Calculated properties

H2* → 2 H* on C6H6-precovered Mo(321) (1.8 C6H6/nm²), lateral cell area: 1.67 nm² | optB88-vdW//rev-vdW-DF2 (remark: the same calculation in rev-vdW-DF2 missed its lab check on clean surfaces' barriers; it may split as it lands) | activation energy from the adsorbed reactant: 0.03 eV
O-elimination step cyclo[C(CH3)(O)CHCHCHCH]* → (MeCp)* + O* on a Rh(100) slab | r2SCAN+rVV10//rev-vdW-DF2 (remark: the same calculation in rev-vdW-DF2 missed its lab check) | activation energy from the adsorbed reactant: 0.76 eV
step AlH(CH3)2* → AlH(CH3)* + CH3* on the (110) surface of NiAl, Al/Ni-terminated, precovered with 1.2 iPr-dad per nm², 1.64 nm² cell, iPr-dad: 1,4-diisopropyl-1,4-diazabutadiene | RPBE//rev-vdW-DF2 | activation energy from the adsorbed reactant: 0.85 eV | transition-state energy relative to the separately adsorbed products: 0.30 eV | transition-state level on the energy profile, with the gas-phase reactant as zero: 0.09 eV
the reaction CH2CCHCCH* → CHCCHCCH* + H* on Ir(100) | RPBE//rev-vdW-DF2 | activation energy from the adsorbed reactant: 0.70 eV | transition-state level on the energy profile, with the gas-phase reactant as zero: -3.54 eV
reaction Ru(EtCp)2* → Ru(cyclo[C(CH2CH3)CCHCHCH])(EtCp)* + H* on Ru(10-15) precovered with 5.9 NH per nm², lateral cell area: 1.69 nm² | RPBE//rev-vdW-DF2 (remark: the layer rearranges into a higher form than its reference, and a lower one may exist; an adsorbate's ring lies on the surface, and has nearly left its metal; an adsorbed state may be short-lived; the search may have missed a lower arrangement of the layer; the barrier may be too low, as DFT didn't follow the whole path; the reactant is unbound in this method, so this means little) | activation energy from the adsorbed reactant: 0.69 eV
the reaction CHCHCC* → C2H2* + C2* on Al/Cu-terminated η2-CuAl(001) (axes b < c < a) | r2SCAN+rVV10//rev-vdW-DF2 (remark: the same calculation in rev-vdW-DF2 missed its lab check) | activation energy from the adsorbed reactant: 1.07 eV
the reaction Ni(tmeda)* → Ni(CH3N(CH2)CH2CH2N(CH3)CH3)* + H* on Al-terminated Ni2Al3(10-11), tmeda: tetramethylethylenediamine | RPBE//rev-vdW-DF2 | activation energy from the adsorbed reactant: 1.48 eV
reaction Mo(N(CH3)2)4* → Mo(N(CH3)2)3* + N(CH3)2* on Si-terminated tetragonal MoSi2(112) precovered with 4.8 H per nm², lateral cell area: 1.65 nm² | rev-vdW-DF2 (remark: this method missed its lab check on clean surfaces' barriers; the saddle has no imaginary mode on a rigid slab; the surface itself rearranges) | activation energy from the adsorbed reactant: 0.44 eV
reaction NiCp(NO)* → Ni(Cp)* + NO* on Ni/Si-terminated NiSi(111) precovered with 2.6 N(CH3)2 per nm², lateral cell area: 1.16 nm² | RPBE//rev-vdW-DF2 (remark: the layer rearranges into a higher form than its reference, and a lower one may exist; an adsorbed state may be short-lived; the reactant is unbound in this method, so this means little) | activation energy from the adsorbed reactant: 0.69 eV
reaction Al(Me-amd)I* → Al(Me-amd)* + I* on Al/Cu-terminated θ-CuAl2(101), Me-amd: N,N'-dimethylacetamidinate | RPBE//rev-vdW-DF2 (remark: the top lies below the separated reactants or products) | activation energy from the adsorbed reactant: -0.14 eV
reaction Ta((CH3)3CN)(N(CH3)2)2(NH2)* → Ta((CH3)3CN)(N(CH3)2)2* + NH2* on N-terminated ε-TaN(10-11) | r2SCAN+rVV10//rev-vdW-DF2 (remark: the same calculation in rev-vdW-DF2 missed its lab check; the barrier may be far too high, as the path may not begin at the reactant's lowest pose) | activation energy from the adsorbed reactant: 0.99 eV
*SiH2I → *SiH2 + *I on the Co/Si-terminated CoSi2(110) facet | r2SCAN+rVV10//rev-vdW-DF2 (remark: the same calculation in rev-vdW-DF2 missed its lab check; the top lies below the separated reactants or products) | activation energy from the adsorbed reactant: -0.04 eV